CuAgIn (Pnma)
functional: DFT-r2SCAN
optical reflectivity R at 450 nm: 72 %
optical reflectivity R at 550 nm: 73 %
optical reflectivity R at 633 nm: 73 %
optical reflectivity R at 650 nm: 73 %

Ag2VF6 (P21/c)
functional: r2SCAN+U
effective density of states for holes at room temperature: 1.2e+21 cm^-3
valence-band separation E$_{v1}$ − E$_{v2}$ within the VBM spin channel: 0.00 eV
energy distance to the opposite-spin VBM: 0.34 eV

HfTa6Mo2 (C2/m)
functional: DFT-r2SCAN
C$_{46}$: -11.4 GPa

Mg$_{2}$Pt$_{2}$Sn (Immm, no. 71)
functional: DFT-r2SCAN
wavelength at the reflectance minimum: 430 nm
reflectivity at the bottom of the spectral dip: 37 %

C$_{22}$H$_{40}$N$_{2}$O$_{4}$ (P-1, no. 2)
functional: r2SCAN with spin–orbit coupling
valence-band spin splitting: 0.00 meV
valence-band spin-splitting constant: 0.00 eV Å
magnitude of the conduction-band spin splitting: 0.00 meV
conduction-band spin-splitting coefficient α: 0.00 eV Å

BaHfV2O8 (P-3m1)
functional: DFT-r2SCAN
m$_{e}$* in the ab plane: 1.1 mₑ
effective electron mass in the c direction: 3.5 mₑ

MgRh2Zn2 (P4/mbm)
functional: DFT-r2SCAN
C$_{11}$: 194 GPa
C$_{12}$: 117 GPa
C$_{13}$: 116 GPa
C$_{33}$: 235 GPa
C$_{44}$: 81.7 GPa
C$_{66}$: 43.9 GPa

AlCaCu (Pbcm, no. 57)
functional: DFT-r2SCAN
lightness (L*): 83
color coordinate a*: 1
b* value: 3
CIELAB chroma: 3

HgMnTe$_{2}$ (R3m, no. 160)
functional: r2SCAN+rVV10
absolute local spin moment on Mn including SOC: 3.72 Bohr magnetons
absolute local spin moment on Te including SOC: 0.17 Bohr magnetons
total spin magnetization with SOC: 3.26 μB per formula unit

La$_{3}$ScSe$_{8}$Sr$_{3}$ (R-3m, no. 166)
functional: r2SCAN+rVV10
G: 30.1 GPa
modulus of elasticity: 76.1 GPa
Poisson's ratio: 0.26
density: 5.00 g/cm^3
B: 53.4 GPa
elastic anisotropy index Aᵁ: 1.3

Rb2Sr2WO6 (C2/m)
functional: DFT-r2SCAN
average electron effective mass: 1.10 mₑ

LaSc4Cu5 (P4/mmm)
functional: DFT-r2SCAN
width of the hyperbolic region: 0.00 eV
mean imaginary part of the interband dielectric function from 800 to 2500 nm: 31

Eu$_{2}$F$_{8}$Ti (C2/m, no. 12)
functional: DFT-r2SCAN
calculated total gap width in the non-metallic spin channel: 6.52 eV

Ge$_{2}$K$_{3}$PaTe$_{6}$ (C2/m, no. 12)
functional: DFT-HSE06
calculated E$_{g}$^dir: 1.89 eV
calculated fundamental gap including spin–orbit effects: 1.68 eV
calculated min. direct gap (incl. SOC): 1.74 eV

NO$_{2}$Sc$_{3}$ (Immm, no. 71)
functional: DFT-r2SCAN
N NQCC (absolute value): 0.301 MHz
highest-frequency N NQR line: 0.280 MHz

Sc6WO12 (R-3)
functional: r2SCAN shifted to the HSE06 gap
optical absorption edge at 1 μm⁻¹ (direct transitions only): 4.84 eV
calculated offset of the absorption onset above the band gap: 0.15 eV
optical absorption edge at 10 μm⁻¹ (direct transitions only): 5.00 eV
absorption coefficient at 589 nm from direct transitions: 0.00 per μm
limiting efficiency of a 0.5-micrometre-thick solar cell based on the direct absorption spectrum: 0.0 %

Co$_{2}$Fe$_{3}$O$_{24}$P$_{6}$Sn (P1, no. 1)
functional: r2SCAN+U
d ln M/d ln V: -0.16
B: 115 GPa

GaPd$_{6}$Sc$_{5}$ (Immm, no. 71)
functional: DFT-r2SCAN
minimum Sc–Pd interatomic distance: 2.77 angstrom
minimum Pd–Ga interatomic distance: 2.81 angstrom

NbMoB2 (Pmc21)
functional: DFT-r2SCAN
optical dielectric constant (real part, 633 nm): 3.3
imaginary part of the relative permittivity at 633 nm: 18

C$_{4}$H$_{21}$NO$_{6}$ (P2$_{1}$/m, no. 11)
functional: r2SCAN+rVV10
V$_{zz}$ at the N nucleus: -8.69 ×10²¹ V/m²
N quadrupolar asymmetry parameter η$_{Q}$: 0.30
N NQCC (absolute value): 4.29 MHz
highest-frequency N NQR line: 3.54 MHz

C8H12N2O3 (P21)
functional: r2SCAN+rVV10
m$_{e}$* (DOS): 6.1 mₑ
electron effective density of states (Nc) at room temperature: 3.8e+20 cm^-3
gap to the next-higher conduction band: 0.00 eV
hole effective mass: 4.8 mₑ
m*$_{DOS}$,h: 4.2 mₑ
effective density of states for holes at room temperature: 2.1e+20 cm^-3

CdClSe (P2/m, no. 10)
functional: r2SCAN+rVV10
Cl NQCC (absolute value): 18.3 MHz
highest-frequency Cl NQR line: 9.21 MHz

Ti4FeAl2O (P-3m1)
functional: DFT-r2SCAN
remark: metallic, and in good metals electrons carry most of the heat
ratio of bulk to shear moduli (K/G): 2.30
longitudinal acoustic velocity: 6.76 km/s
transverse elastic wave velocity v$_{t}$: 3.55 km/s
mean sound speed: 3.97 km/s
T$_{D}$: 489 K
minimum lattice thermal conductivity κ$_{min}$: 1.3 W/m·K

LaScPt2Zn2 (P-3m1)
functional: DFT-r2SCAN
C$_{11}$: 163 GPa
C$_{12}$: 129 GPa
C$_{13}$: 71.2 GPa
C$_{33}$: 110 GPa
C$_{44}$: 16.1 GPa
C$_{14}$: -0.3 GPa